[HSE06] oxygen vacancy with an added nitrogen atom near the interface of amorphous Al₂O₃ deposited on β-Ga₂O₃(2̄01), 0.7 Å into the amorphous Al2O3 from interface 2 (remark: one site in one model; a metastable level; this method missed its lab check): transition level above valence band of β-Ga2O3 (+2/+1) = 1.61 eV